Simulation summary

DD-r²SCANH+SOC predicts that Hf₂SnS₄Se₂ (space group Cm, #8) has a calculated E_g of 1.12 eV.